Computed values

With r2SCAN+rVV10, we obtain for Ba2SbBr [R-3m, rhombohedral] a shear modulus G of 14 GPa and a Young modulus of 36 GPa.

Calculations on Ca2AsBr [R-3m, rhombohedral] with r2SCAN+rVV10 yield a shear modulus G of 23.4 GPa and a Young modulus of 58 GPa.